DFT results

r²SCAN+rVV10 predicts that VTiPtSe6 (P3m1) (on the lattice of VSnPtSe6) has a DOS near EF (about ±0.2 eV) of 0.402 states/eV per atom, a near-EF spin polarization of 55.33 % and a highest spin magnetic moment among all atomic sites of 1.623 μB.
HSE06+D3 predicts that monoclinic ordered In2S2Te0.5Se0.5 (No. 8) has an average distance from the In site to its first coordination shell of 2.595 angstrom.
SCAN+rVV10 gives ZrTaSTe3 (P3m1) a DOS near EF (about ±0.2 eV) of 0.612 states/eV per atom.
HSE06+D3(BJ) predicts that As4Se2S3 (C2/c) (remark: doubtful: it includes the strain energy of another functional's geometry) has a formation energy of -0.07 eV/atom.